DFT results

crystal, system, method, shortest bond from adsorbate H to surface Zr [Å], largest change in H-H bond length on adsorption [Å]
bare m-ZrO₂(-111) with adsorbed H₂, "intact molecule, surface coverage 0.75 nm^-2", r2SCAN+rVV10, 2.53, 0.010